Simulation summary

According to TASK, an O vacancy near the interface of SiO2 on the ±c polar faces of 4H-SiC (C-face (000-1) 4H-SiC/a-SiO2 interface 2, site 1.7 Å into the SiO2, bonded to 2 Si) (remark: one site in one model; involves a charge that breaks a bond of the interface's own; the same calculation in HSE06 missed its lab check) has a (0/-1) charge transition level above the VBM of 4H-SiC of 1.85 eV.